DFT results

We ran r2SCAN meta-GGA on substitutional H on an O site (H_O) in low-density amorphous InGaZnO4 (5.24 g/cm³) (H bound to Ga/Zn at 1.68/1.97 Å, q = -1, no O closer to H than the one at 2.55 Å) (remark: a learned potential made the glass; this method's wavenumbers just missed their lab check) and found that its frequency of the highest harmonic H mode is 1356 cm-1 and its Bader charge of the hydrogen atom is -0.48 e.
We ran r2SCAN + Landauer transport on C interstitial at the asymmetric Σ17 (1 -5 5)/(-7 -1 1) grain boundary in bcc Mo (misorientation 61.9°) (site ranked 3 of 64 by stability with a machine-learned interatomic potential (1 = most stable), 0.71 solute atoms/nm²) (remark: this method missed its lab check on pure metals' clean boundaries) and found that its Δγ_GB (specific resistance change from the clean GB) is -0.025 fΩ m², its ASR (area-specific resistance) is 0.927 fΩ m², its mean reflection coefficient for electrons arriving from the (1 -5 5) grain is 51.4 %, its mean reflection coefficient for electrons arriving from the (-7 -1 1) grain is 54.0 % and its Landauer conductance per unit area is 0.5685 ×10¹⁵ S/m².
We ran transition-state theory on optB88-vdW//r2SCAN+rVV10 on (1,3-cyclohexadiene)(p-cymene)ruthenium adsorbed on methylated amorphous SiO2 (a model of SiOCH), with 2.8 Si-CH3 and 1.4 OH per nm² (1.45 nm² cell) (remark: not checked against measurements; one patch of a glass that a learned potential made; the slab may have a lower form) and found that its Arrhenius activation energy of molecular desorption at 250 °C is 1.11 eV, its log10[k_des,mol (s⁻¹)] at 150 °C is 5.9, its log10[k_des,mol (s⁻¹)] at 250 °C is 8.4, its log10[k_des,mol (s⁻¹)] at 350 °C is 10.1 and its log10[k_des,mol (s⁻¹)] at 450 °C is 11.3.
When S_O point defect in suspended monolayer SnO is calculated with r2SCAN+rVV10 with spin–orbit coupling (remark: such values missed their lab check), the ε(0/+1) − E_v is -0.12 eV, the E_c − ε(0/+1) is 3.53 eV, the Fermi-level position of the +1/0 charge-state transition, with the vacuum level as zero is -5.98 eV, the ε(-1/0) − E_v is 2.85 eV, the E_c − ε(-1/0) is 0.55 eV and the Fermi-level position of the 0/-1 charge-state transition, with the vacuum level as zero is -3.01 eV.
When a C atom (in C5HF6O2; bonded to 3 F and C; C-F 1.34 to 1.35 Å, C-C 1.55 Å) of reacted hexafluoroacetylacetone (enol) (split into C5HF6O2 (on Hf) and H (on O)) on clean m-HfO2(-111) (coverage = 0.76/nm2) is calculated with PBEsol ΔSCF on r2SCAN+rVV10 geometries (remark: not checked against measurements; other products may be lower), the ΔBE(C 1s) vs. Hhfac(g) (C bonded to 3 F and C, heavy neighbors at 1.32, 1.34, 1.35, 1.54 Å) is -1.04 eV.
When the reaction Si3H8(g) → SiH(SiH3)2* + H* (dissociative adsorption) at the two atoms of the upper terrace's last dimer (bare Si and bare Si) on Si(001)-(2×1):H surface with SB steps of the rebonded type, bare only at the reaction site (4.73 nm² surface cell) is calculated with transition-state theory on rev-vdW-DF2//r2SCAN+rVV10 (remark: r2SCAN+rVV10 missed its lab check on barriers), the log10 of the number of barrier crossings per second per free site from the gas at 1 Torr, 400 °C is 2.0, the log10 of the number of barrier crossings per second per free site from the gas at 1 Torr, 600 °C is 1.8, the log10 of the number of barrier crossings per second per free site from the gas at 1 Torr, 800 °C is 1.6, the log10 of the number of barrier crossings per second per free site from the gas at 1 Torr, 1000 °C is 1.6, the lg(k/s⁻¹), adsorbed state → TS, at 400 °C is 10.3 and the lg(k/s⁻¹), adsorbed state → TS, at 600 °C is 10.7.
When the reaction cyclo[C(CHCH2)CH(O)CHCHCHCH]* + O* → cyclo[C(CHCH)CH(O)CHCHCHCH]* + OH* on Ru(10-15) is calculated with harmonic transition-state theory on r2SCAN+rVV10//rev-vdW-DF2 (remark: the same calculation in rev-vdW-DF2 missed its lab check on barriers), the log10 of the forward rate coefficient in s⁻¹ per surface site at 200 °C, for unit coverages of the reactants is -3.9, the log10 of the forward rate coefficient in s⁻¹ per surface site at 300 °C, for unit coverages of the reactants is -1.0, the log10 of the forward rate coefficient in s⁻¹ per surface site at 400 °C, for unit coverages of the reactants is 1.0 and the log10 of the site-normalized backward rate constant in s⁻¹ at unit coverages, 300 °C is -0.1.
When the gas-phase reaction Ga(iPr)3 + H2O → Ga(iPr)2(OH) + C3H8 is calculated with r2SCAN-D4//PBE0-D3(BJ) (remark: not checked against measurements), the reaction enthalpy ΔH_r at T = 298 K is -102.8 kJ mol⁻¹.
We ran DD-RSH-CAM on a Ta dopant on an Al site (Ta_Al) in Al7BN8 (Cm) (ordered alloy, Wyckoff position 4b, coordinated by 4 N at an average distance of 1.90 Å) (remark: spin-orbit coupling matters here, and is left out; less sure for a partly filled d or f shell; the carriers may be the host's own; a charge may not be stable) and found that its ε(-3/-1) − E_v is 5.49 eV and its E_c − ε(-3/-1) is 0.42 eV.
We ran optB88-vdW//rev-vdW-DF2 on CH3OH adsorbed on Co(0001) (remark: the same calculation in rev-vdW-DF2 missed its lab check) and found that its surface binding energy of the adsorbate, E_b (negative if bound) is -0.61 eV and its ΔE_form with CH4, H2O and H2 gases as the energy reference is 0.54 eV.
We ran r2SCAN + Landauer transport on the MnP-type NiSi (101) twin boundary with Si in place of Ni (0.99 solute atoms/nm²) (remark: this method missed its lab check on pure metals' clean boundaries; a lower structure may exist; may not be converged) and found that its Δγ_GB (specific resistance change from the clean GB) is -0.16 fΩ m², its ASR (area-specific resistance) is 1.52 fΩ m², its average probability of electron reflection is 48.6 % and its Landauer conductance per unit area is 0.3206 ×10¹⁵ S/m².
When the reaction NH2* + EtSH → SEt* + NH3 (EtSH = ethanethiol) on a-Si3N4 surface bearing 4.3 NH2 groups and 4.3 NH groups per nm² (1.16 nm² supercell) is calculated with r2SCAN+rVV10 (remark: not checked against measurements; its edge-sharing tetrahedra may be unusually reactive; one patch of a glass that a learned potential made; the slab has a lower form), the reaction energy from the separated reactants to the adsorbed products is -0.69 eV, the overall energy change of reaction from isolated reactants to isolated products is -0.17 eV and the energy of desorption of the volatile product is 0.52 eV.